First-principles data

a shorted capacitor of polar (Pca21) Hf0.5Zr0.5O2 (001) between TaC(110) electrodes (8 cation planes thick, ordered alloy, rock-salt TaC strained to fit the film, abrupt single-domain model, polarization counted from cubic fluorite, at the interface that the polarization points toward) was studied in r2SCAN+rVV10 (remark: not checked against measurements; the film reconstructed here), where its areal density of Hf(film)–C(electrode) contacts equals 5.0 per nm², its minimum Hf(film)–C(electrode) interatomic distance d_min equals 2.19 Å, its mean separation of film Hf and electrode C atoms in contact across the interface equals 2.32 Å, its areal density of Zr(film)–Ta(electrode) contacts equals 15.1 per nm², its minimum Zr(film)–Ta(electrode) interatomic distance d_min equals 2.87 Å and its mean separation of film Zr and electrode Ta atoms in contact across the interface equals 3.32 Å.